GGA-PBEsol run on a-InGaZnO₄ terminated by OH at an areal density of 6.9 nm⁻², band of the umbrella of CH3 bonded to Al (one mode per cell) at the reacting site before the step O-AlMe(OiPr)* + H2O → O-Al(OH)(OiPr)* + CH4 (earlier: AlMe2(OiPr) monomer binds at O-H and loses Me as CH4), 1.2 nm² surface cell (remark: not checked against measurements; one small patch, and a learned potential made the glass) finished: infrared intensity I⊥ (per cell, field perpendicular to the surface plane) = 12 km/mol
r²SCAN run on TiAlN₂ (space group I4₁/amd, No. 141), one Cl atom captured by the Al monovacancy, Cl surrounded by 6 N, 3 Ti and 1 Al, one Ti atom leaving its own site for an Al site finished: Cl Bader charge = -0.50 e, V_Bader(Cl) = 13.6 Å3
DD-r²SCAN run on zinc-blende GaAs (space group F-43m), Si on As's site next to Si on As's site, in its lowest form at each charge (remark: the pair may not be bound) finished: (-/2-) thermodynamic transition level above the valence band edge = 0.37 eV, pressure coefficient of the (-1/-2) charge transition level with respect to the valence band edge = 7 meV/GPa, d[EC − ε(-1/-2)]/dP = 107 meV/GPa
GGA-PBEsol run on single W adatom on one layer of pseudomorphic Ru on Mo(110) (remark: the same calculation in r2SCAN+rVV10 missed its lab check on metal adatoms; probably depends on the cell's size; the added element's arrangement is assumed) finished: Eb of the adatom relative to the free atom (negative = bound) = -7.881 eV
GGA-PBEsol run on β-Si₃N₄(0001) with 6.0 NH₂/nm² and 6.0 NH/nm², band of the Hf-N stretch of N bonded to two C and Hf (mixed with the rock of CH3 bonded to N; one mode per cell) at the reacting site after the step N-H* + Hf(NMe2)4 → N-Hf(NMe2)3* + HNMe2, 1.5 nm² surface cell (remark: the product may have lower forms) finished: bond length averaged over the stretching bonds = 2.057 Å
RPBE-D3//r²SCAN+rVV10 run on N adatom on the bare α-Al₂O₃(11̄02) surface, 0.82/nm² coverage (remark: not checked against measurements) finished: E_ads (negative for stable adsorption) = -1.02 eV, adsorption energy with respect to 1/2 N₂(g) = 4.04 eV
PW6B95-D3(BJ)//ωB97X-D3(BJ) run on gas-phase protolysis YCp3 + HI → YCp2I + CpH (remark: the same calculation in ωB97M-V missed its lab check on transition metals' reaction enthalpies) finished: ΔH_rxn at 298 K = -39.8 kJ mol⁻¹
HSE run on monoclinic gallium sesquioxide, Hf atom occupying a Ga lattice site complexed with a Fe atom occupying a Ga lattice site, charge +1, spin 5/2, on the Ga site with 6 O at a mean 2.00 Å and the Ga site with 6 O at a mean 2.00 Å, about C1 symmetry, nucleus: Hf with 6 O at 2.01 to 2.15 Å, part of the defect, 3.13 Å from the atom with the most spin finished: spin density integrated over the atom's Voronoi cell = 0.001 electrons